Calculated properties

According to GGA-PBEsol, Cd2Hg2ZnTe5 (space group Cm) (remark: without LO-TO splitting) has a highest zone-center phonon of 174 cm⁻¹.

According to GGA-PBEsol, Cd3MgSe4 (space group P-43m, no. 215) has a volume of 27.7 Å³ per atom.

According to r²SCAN, Sc4Sr3O9 (space group R-3m, no. 166) has a calculated band gap of 3.22 eV.

According to HSE, Al4InP4As (space group R3m, no. 160) (remark: without LO-TO splitting) has a highest zone-center phonon of 476 cm⁻¹.

According to GGA-PBEsol, HfAsP (space group P4/nmm, no. 129) has a formation energy of -0.92 eV per atom.

According to r2SCAN+rVV10, Sc3Ga5N8 (space group P3m1, no. 156) has an electron effective mass of 0.25 electron masses.

According to PET-OMat-S (machine-learned potential), Ga5As4Sb (space group I-4) has a volume of 25.0 Å³ per atom.

According to GGA-PBEsol, GeSi3 (space group P-6m2, no. 187) has a volume of 20.6 Å³ per atom.

At the GGA-PBEsol level, TaV2WC4 (space group R3m, no. 160) shows a volume of 9.7 Å³ per atom.

According to HSE, Al3PTe2 (space group I4/mmm, no. 139) (remark: doubtful: it relaxed to a cell whose proportions differ from the given one's by over 8%) has a calculated band gap of 0.00 eV.

According to r²SCAN, TaInO4 (space group Cmmm, no. 65) has a calculated band gap of 3.05 eV.

According to PET-MAD-S 1.6 (machine-learned potential), MgCaK2P2 (space group P-4m2, no. 115) has a bulk modulus of 29 GPa.